First-principles data

Σ9 (111)/(-1-15)[1-10] asymmetric tilt grain boundary in diamond-cubic Si by r2SCAN meta-GGA (remark: not checked against measurements) => work of separation, W_sep 2.58 J/m²
amorphous form of InGaZnO4, In atom (neighbours O at 2.04, 2.06, 2.06 and 2.09 Å; nearest metal In at 2.97 Å; 2.52 Å from the defect) at an O vacancy (charge +2; the missing O was bonded to 2 In and 1 Ga; nearest metals Ga at 2.1 Å, In at 2.5 Å, In at 2.5 Å, Ga at 2.6 Å and Ga at 3.3 Å) by HSE06 on r2SCAN geometries (remark: such values missed their lab check, which had only other elements; a learned potential made the glass) => ¹¹⁵In NMR quadrupolar coupling parameter C_Q -248 MHz, electric field gradient asymmetry parameter 0.48
OH-terminated amorphous SiO2 (4.1 OH nm⁻²), etch step (*O)SiF3 + SF4(g) → *OSF3 + SiF4(g) (SF4 breaking the last Si-O back bond; once the site has reacted with 2 HF), at the Si that starts bonded to F at 1.56, F at 1.57, F at 1.57 and O at 1.60 Å, whose 1.60 Å bond breaks, 1.45 nm² cell by HSE06-D3(BJ)//r2SCAN+rVV10 (remark: not checked against measurements; one patch of a glass that a learned potential made; one site of one small amorphous model; the surface is metastable, as it has a lower form) => adsorption energy ΔE_ads of the unreacted species (more negative = more strongly bound) -0.42 eV, energy of reaction for infinitely separated reactants and products 0.37 eV, net energy change from separated reactants to separated products at the best site located -0.38 eV, reaction energy ΔE_r (free reactants to adsorbed products, desorption excluded) -0.01 eV
F-terminated bixbyite In2O3(111) (fluorinated, 3.4 bridging F nm⁻²) with an additional 3.4 HF nm⁻² adsorbed, 1.78 nm² cell by r2SCAN+rVV10 (remark: a rebuilt layer, which a real surface needn't reach) => mean Bader charge per added hydrogen atom bonded to 1 O 0.63 e, d_H-O (avg.), added H bound to 1 O 0.980 Å
SiI2CH2CHCH2(ads) → SiICH2CHCH2(ads) + I(ads) on Si-terminated PtSi(011) (axes b < a < c) by harmonic transition-state theory on r2SCAN+rVV10//rev-vdW-DF2 (remark: the same calculation in rev-vdW-DF2 missed its lab check on barriers) => log10 of the forward rate constant in s⁻¹ at 200 °C 10.9, log10 of the forward rate constant in s⁻¹ at 300 °C 11.2, log10 of the forward rate constant in s⁻¹ at 400 °C 11.4, log10 of the backward rate constant in site⁻¹ s⁻¹ at 300 °C and unit coverages 7.4
amorphous In-Ga mixed oxide with a molar In-to-Ga ratio of 1:5, O atom (bonded to 1 In and 2 Ga; 3.73 Å from the defect) at interstitial H (charge +1; as a hydroxyl; nearest metals Ga at 2.3 Å, Ga at 2.6 Å, Ga at 2.6 Å, Ga at 2.7 Å and Ga at 2.9 Å) by r2SCAN meta-GGA (remark: such values missed their lab check; a learned potential made the glass) => ¹⁷O QCC (C_Q) 4.68 MHz, electric field gradient asymmetry parameter 0.51
(100)-oriented CaO with a clean surface, reaction Ca(Me2amd)* + H(Me2amd)(g) → Ca(Me2amd)2* + H* (on O) (Me2amd = N,N'-dimethylacetamidinate) at a top Ca atom (originally bonded to 5 O), 1.37 nm² cell by rev-vdW-DF2//r2SCAN+rVV10 (remark: not checked against measurements; a state may be metastable) => reaction energy of ligand uptake -1.03 eV
bare monoclinic HfO2(001) substrate, ordered monolayer of the alcohol C8H18O (R-OH → RO* + H*, R = octyl, H* on a surface anion), 3.79 molecules per nm², 1 per cell by optB88-vdW on rev-vdW-DF2 geometries (remark: not checked against measurements) => grafting energy per molecule from the vapour onto the ungrafted surface (favourable when negative) -3.00 eV
1.0×10²¹ cm⁻³ Sn-doped SiC (polytype 4H, P63mc, C-site dopant fraction 2.08%), periodic array of neutral dopants, site beside 4 Si (hexagonal), at the undoped r2SCAN lattice, site symmetry 3m, no spin-orbit coupling by TASK on r2SCAN geometries (remark: not checked against measurements; another form is close in energy, and other methods may prefer it; the valence band edge is ill-defined) => calculated mean energy of the Sn p level in the gap (above the valence band edge) 0.70 eV, calculated bottom of the Sn p level in the gap (above the valence band edge) 0.52 eV, calculated top of the Sn p level in the gap (above the valence band edge) 0.86 eV, occupied fraction of the Sn p-like level inside the energy gap 100 %, share on Sn of the Sn p level in the gap 33 %
Al (space group #225), decohesion at a (111) layer of niobium atoms substituting for aluminum, 3.63 Nb per nm² or 1 per 4 primitive cells of the plane, neutral cell, cut between atomic planes 2.30 Å apart by r2SCAN meta-GGA => cleavage stress σ at an opening of 2.2 Å (unrelaxed) 2.91 GPa
dissociative electron ionisation of isolated WCl5(NCO) (products: WCl5, NCO⁺, 2 e⁻) by r2SCAN-D4//ωB97X-D3(BJ) (remark: not checked against measurements) => thermochemical threshold E_th(0 K) 14.63 eV
Cl on O's site in amorphous In-Ga-Zn oxide (In:Ga:Zn = 4:1:1), mean over sites, Fermi level at the conduction band minimum, against ½Cl2 and ½O2 by DD-PBE0 (remark: a learned potential made the glass; not checked against measurements; some sites trap no further electrons) => energy of formation for charge state +1 2.03 eV
gas-phase reaction Pd(acac)2 + H2O → Pd(OH)(acac) + Hacac, acac: acetylacetonato by CCSD(T)//PBE0-D3(BJ) (remark: not checked against measurements) => ΔH(298 K) of reaction 188.9 kJ mol⁻¹
hydroxylated α-Al2O3(0001), with 15.3 bridging OH per nm², reaction O-H* + WCl5 → O-WCl4* + HCl (first ligand exchange), 1.37 nm² cell by r2SCAN+rVV10 (remark: the saddle covers only part of the step) => zero-point energy correction to the activation energy from the adsorbed state -0.09 eV, difference in zero-point energy between the transition state and the separated reactants -0.12 eV
SiF/Rh(211), 1.07 nm² cell by r2SCAN+rVV10//rev-vdW-DF2 (remark: the slab's lower magnetic state isn't used) => E_f/adsorbate (mean) at 0.9 per nm², gas references HF, SiH4 and H2 -4.23 eV, E_f/adsorbate (mean) at 3.7 per nm², gas references HF, SiH4 and H2 -4.08 eV, E_f/adsorbate (mean) at 5.6 per nm², gas references HF, SiH4 and H2 -3.82 eV, E_f/adsorbate (mean) at 7.5 per nm², gas references HF, SiH4 and H2 -3.65 eV, E_f/adsorbate (mean) at 9.4 per nm², gas references HF, SiH4 and H2 -3.54 eV, E_f/adsorbate (mean) at 11.2 per nm², gas references HF, SiH4 and H2 -3.36 eV
Ga2S3 monolayer (α-In2Se3 prototype), at -4% biaxial strain, uniform polarization reversal at fixed lattice, at the transition state by r2SCAN+rVV10 (remark: not checked against measurements) => shortest Ga–S bond length for 6-coordinate Ga 2.27 Å, max d(Ga-S) for CN(Ga) = 6 3.01 Å
reactant complex of the gas-phase oxidative addition MoCp2 + SiH2Cl2 → MoH(SiHCl2)Cp2, triplet by ωB97M-V//ωB97X-D3(BJ) (remark: not checked against measurements) => ΔH(298 K) relative to separated reactants -14.9 kJ mol⁻¹
scandium-doped wurtzite GaN, 41.7% of cation sites, column-ordered along the c direction, stress-free, Ga28Sc20N48 cell by HSE06 hybrid DFT => a 3.339 Å, lattice constant c 5.181 Å
gas-phase dissociative ionization e⁻ + HfCpBr2 → HfBr2 + Cp⁺ + 2 e⁻ by PBE0-D3(BJ)//ωB97X-D3(BJ) (remark: not checked against measurements) => thermochemical threshold E_th(0 K) 12.98 eV
a single W adatom on Au(111) by DFT (PBEsol) (remark: the same calculation in r2SCAN+rVV10 missed its lab check on barriers; the adatom is metastable, as it's lower once it enters or rearranges the surface) => minimum activation energy for surface diffusion by hopping 0.047 eV, exchange-mechanism migration barrier of the adatom at the surface 0.264 eV
carbon-doped oxide (SiCOH) with two CH3 for every three Si (amorphous Si27C18O45H54 model), one CO2 molecule, at one cell's lowest site, centred 2.52 Å from the nearest atom of the undisturbed glass, closest contact O to H 2.55 Å by r2SCAN+rVV10 (remark: not checked against measurements; the glass is a bond-switching model) => ΔE_sol (free gas → dissolved state, negative if exothermic) -0.39 eV, zero-point energy correction to the solution energy 0.03 eV
conversion of adsorbed CH2 and adsorbed oxygen into adsorbed CH and adsorbed OH on Ir(211) by r2SCAN+rVV10//rev-vdW-DF2 (remark: not checked against measurements) => surface reaction energy ΔE, each adsorbate in its own cell -0.19 eV
Pt/Mo(110), single adatom at a close-packed step by DFT (PBEsol) => E(step foot) − E(terrace) -0.470 eV
acidic hydrolysis of Si(NH2)2(OH)-OSiH3 (a SiON cluster model) at the Si-O bond by H3O⁺ in aqueous solution, 3 further explicit waters, etchant at 1 mol/L, associative path by PBE0-D3(BJ)/SMD//B3LYP-D4 (remark: this method missed its lab check; in ωB97M-V/SMD it lies below a neighboring minimum, so is no barrier from that side) => G_rel of the 2nd TS (H transfer, 25 °C, reference: reactants at infinite separation) -13.4 kJ mol⁻¹
gaseous TaO(NH2)3, name: triamidooxotantalum by CCSD(T)//ωB97X-D3(BJ) (remark: not checked against measurements; the ion is at best metastable; a dipole-bound anion wouldn't show in this basis) => EA_ad -0.28 eV
the gas-phase dissociative ionization e⁻ + MoCpCl(CO)2 → MoCl(CO)2 + Cp⁺ + 2 e⁻ by ωB97M-V//ωB97X-D3(BJ) (remark: not checked against measurements; a ground state's spin is unsure) => thermochemical threshold E_th(0 K) 12.29 eV
reaction TaCp(CO)4* → Ta(cyclo[CCHCHCHCH])(CO)4* + H* on Si-terminated TaSi2(10-12) by harmonic transition-state theory on optB88-vdW//rev-vdW-DF2 (remark: the same calculation in rev-vdW-DF2 missed its lab check on barriers; the surface itself rearranges) => log10 of the forward rate constant in s⁻¹ at 200 °C 3.1, log10 of the forward rate constant in s⁻¹ at 300 °C 4.9, log10 of the forward rate constant in s⁻¹ at 400 °C 6.1, log10 of the backward rate constant in site⁻¹ s⁻¹ at 300 °C and unit coverages 1.2, log10 of the reaction probability per incident gas molecule at 300 °C -4.6
bare Ru(0001), ordered monolayer of the phosphonic acid C6H7O3P (R-PO(OH)2 → RPO3H* + ½ H2, R = phenyl) by r2SCAN+rVV10 on rev-vdW-DF2 geometries (remark: this kind of calculation missed its lab check) => SAM packing density with the lowest energy per adsorbate (3.17 vs 3.97 vs 4.54) 4.54 molecules/nm²
anatase TiO2 (space group #141), titanium-site copper (Cu_Ti), charge +1, spin 2, about Cs symmetry, nucleus: Ti with 6 O at 1.84 to 2.28 Å, 3.32 Å from the atom with the most spin by PBEsol on HSE06 geometries (remark: a lower, rearranged state exists) => spin-up minus spin-down electron count in the atom's Voronoi cell -0.035 electrons
gaseous In(hfac), hfac: hexafluoroacetylacetonato by ωB97M-V//PBE0-D3(BJ) => ground-state spin multiplicity 1
gas-phase ion-pair formation e⁻ + tBu → CMe2⁺ + CH3⁻ + e⁻, parent molecule: tert-butyl radical by CCSD(T)//ωB97X-D3(BJ) (remark: not checked against measurements) => thermochemical threshold E_th(0 K) 11.59 eV
TiAlN2 (space group I41/amd), Li on Ti's site, an ordered alloy by optB86b-vdW on r2SCAN geometries (remark: not checked against measurements) => solution energy of Li relative to bulk Li and bulk Ti 1.04 eV